DFT results

- rock-salt MgO, B_Mg center, q = +1, C3v: RPBE at r2SCAN's lattice mean separation of the defect's boron atom from 3 neighbouring oxygen atoms 1.419 Å